With r2SCAN+rVV10, we obtain for a free-standing (001) film of 6 cation layers cut from monoclinic (P21/c) HfO2 (2×1 cell, bare, doped with 2 Y for Hf and 1 O vacancy per 53 Å² cell, dopants in the second cation layer) (remark: this method missed its lab check; includes a move of the O vacancy to the surface; the doped film is only metastable with the dopants in the middle) an E_seg(Y) relative to the slab's central layers (negative means segregation is preferred) of -0.469 eV per Y. With r2SCAN+rVV10, we obtain for a free-standing (101) slab of tetragonal (P42/nmc) ZrO2 with 6 cation layers (Miller indices based on a 3.6 × 3.6 × 5.2 Å unit cell, unpassivated, 2 Y_Zr + 1 V_O per 45 Å² cell, Y in the surface cation layer) (remark: this method missed its lab check; the doped film is only metastable with the dopants in the middle) an E_seg(Y) relative to the slab's central layers (negative means segregation is preferred) of -0.543 eV per Y.